According to PBE, HfZrSi2O8 (space group P1) has an energy of formation of -3.1 eV per atom. According to PW91, PbCd3Se4 (space group Cm) (+2.4% biaxial strain in (100), no Poisson relaxation) (remark: doubtful: the k-points may have missed a band edge, or a crossing of bands) has a mean electron mass of 0.29 electron masses. According to PET-OMat-S (machine-learned potential), W4Mo (space group C2/m) ((100) in-plane biaxial strain of +2.4%) has a volume of 17 Å³ per atom. At the LDA level, Pb5S2SeTe2 (space group R3m) (remark: doubtful: the gap is so narrow that the bands may be inverted) shows a mean electron mass of 0.48 electron masses. According to PBE, SnGeSi10 (space group Cm) has a hole mass (harmonic mean over directions) of 0.196 m_e. According to PBEsol, Ba3ZrTi2O9 (space group P4mm) has a volume of 13 Å³ per atom. According to PBE, Sr2TiSnO6 (space group P4/mmm) has a density of 5.582 g/cm³, a mean distance to the nearest neighbour of 2.154 Å, a lattice constant a of 5.681 Å, a lattice constant c of 4.035 Å and a mean distance from the Sr site to its 12 nearest neighbours of 2.845 Å. According to LDA+SOC, TiN (space group Fm-3m) (constrained to the HfN lattice) has a density of states within about 0.2 eV of the Fermi level of 0.540 states/eV per atom and a mean Fermi velocity of 5.800 10⁵ m/s. According to LDA, NbGa2 (space group P6/mmm) (remark: without LO-TO splitting) has a top optical phonon of 225 cm⁻¹. According to GFN1-xTB (tight binding), In4BP4As (space group Imm2) has a volume of 24 Å³ per atom. According to rev-vdW-DF2, FeNiSSe (space group Pmm2) has a density of states within about 0.4 eV of the Fermi level of 0.739 states/eV per atom and a largest spin moment on one atom of 1.931 μB. At the EAM (force field) level, Ti2TaAl3 (space group Pmmm) (+1% biaxial strain in the (100) plane) (remark: doubtful: it relaxed to a cell whose proportions differ from the given one's by over 8%) shows a volume of 18 Å³ per atom. According to PBEsol, Sr2TiRuO6 (space group P4/mmm) has a density of states within about 0.2 eV of the Fermi level of 0.361 states/eV per atom, a spin polarisation near the Fermi level of 21.16 % and a largest spin moment on one atom of 0.411 μB. According to HSE06@PBE, a nanosheet of GaS (+3% in-plane biaxial strain) has a theoretical smallest direct gap of 2.836 eV. At the MACE-MPA-0 (machine-learned potential) level, MoPd2Co3Si3 (space group Amm2) shows a shear modulus (Hill average) of 80.00 GPa, a Young's modulus (Hill average) of 212.6 GPa, a Poisson's ratio (Hill average) of 0.329, a longitudinal speed of sound in a polycrystal of 6.079 km/s, a transverse speed of sound in a polycrystal of 3.070 km/s and an elastic Debye temperature of 442.9 K. According to PBEsol, CoNiB (space group Ima2) ((001) in-plane biaxial strain of -1.6%) has a net moment of 0.1 μB per atom.